[r2SCAN] thallium yttrium oxide (Tl₃Y₅O₁₂) (No. 148), gap: HSE06, wavelength: 589, thickness: 500: calculated Kane energy parameter of the lowest vertical band-to-band transition = 0.30 eV
[r2SCAN] LiCd₂Zn₂AlS₆ (No. 1), gap: HSE06, wavelength: 589, thickness: 500: calculated Kane energy parameter of the lowest vertical band-to-band transition = 6.01 eV
[r2SCAN+U] NaLiCa₂Mn₂V₄(PO₄)₆ (No. 1), gap: HSE06, wavelength: 589, thickness: 500: calculated Kane energy parameter of the lowest vertical band-to-band transition = 0.01 eV
[r2SCAN] NdTiSbO₆ (No. 2), gap: HSE06, wavelength: 589, thickness: 500 (remark: 4f levels left out): calculated Kane energy parameter of the lowest vertical band-to-band transition = 0.00 eV
[r2SCAN+rVV10] lithium barium copper phosphide (Li₃Ba₄CuP₄) (No. 194), gap: HSE06, wavelength: 589, thickness: 500: calculated Kane energy parameter of the lowest vertical band-to-band transition = 0.21 eV
[r2SCAN+rVV10] NaHoGe₂Te₄ (No. 55), gap: HSE06, wavelength: 589, thickness: 500 (remark: 4f levels left out): calculated Kane energy parameter of the lowest vertical band-to-band transition = 0.00 eV
[r2SCAN] scandium indium oxide (ScIn₇O₁₂) (No. 148), gap: HSE06, wavelength: 589, thickness: 500: calculated Kane energy parameter of the lowest vertical band-to-band transition = 0.00 eV
[r2SCAN+U] magnesium iron oxide (MgFe₂O₃) (No. 15), gap: HSE06, wavelength: 589, thickness: 500: calculated Kane energy parameter of the lowest vertical band-to-band transition = 0.01 eV